hexagonal GaN, Mg_Ga–Mn_Ga center, charge +1, spin 1, about Cs symmetry, nucleus: Ga with 4 N at 1.92 to 2.03 Å, 3.2 Å from the atom with the most spin, mean of 2 alike
functional: HSE06 hybrid DFT
remark: the isotropic part lacks core polarization
isotropic hyperfine parameter a(⁶⁹Ga): 26.3 MHz
anisotropic part (A∥ − a_iso)/2 of the ⁶⁹Ga hyperfine interaction: 1.83 MHz